Formula, Symmetry, Theory, Electron effective mass [m0]
monoclinic Mg4STe2Se, "Pm, monoclinic", DFT (r2SCAN), 0.25
SrAl4S7, C2/c, r2SCAN+rVV10, 0.79
monoclinic Li2LaInTe4, "P2/m, monoclinic", r2SCAN+D3(BJ), 1.16
Ga5NP3As, Imm2, DFT (r2SCAN), 0.12
rhombohedral MgGeN2, "R-3m, rhombohedral", mBJ, 0.45
monoclinic CaBiS3, "C2/m, monoclinic", DFT (PBEsol), 0.44
tetragonal Mg2CdZnO4, "I-42m, tetragonal", DFT (PBEsol), 0.23
monoclinic CdSnGeZnS4, "Pm, monoclinic", DFT (r2SCAN), 0.57
tetragonal BaGaAlSe4, "P4/nbm, tetragonal", DFT (r2SCAN), 0.34
monoclinic KAgZn3S2O2, "Cm, monoclinic", DFT (LDA), 0.19
trigonal BaVAsO6, "P312, trigonal", PBEsol+U, 1.01
tetragonal AgInGa4Te4Se4, "P-42m, tetragonal", DFT (r2SCAN), 0.13